hexagonal WMo2VTe8 in P-6m2, neutral interstitial molybdenum (Mo_i), 36-atom cell, from the pure elements by rVV10 -> formation energy E_f 1.33 eV
tetragonal Hf2Pd9Bi in P4/mmm, neutral carbon interstitial (C_i), 24-atom cell, from the pure elements by HSE06 hybrid DFT (remark: doubtful: it includes the strain energy of another functional's geometry) -> formation energy E_f 3.03 eV
trigonal Ti2NbAl3 (11-20) in P-3m1, 6.8 Å film by SevenNet-l3i5 (machine-learned potential) -> surface energy per unit area 1.22 J m⁻²
hexagonal TiCu3Al2 in P6_3/mmc, zinc-for-aluminum substitution (Zn_Al), 1 in 12 by r2SCAN meta-GGA -> substitutional energy 0.55 eV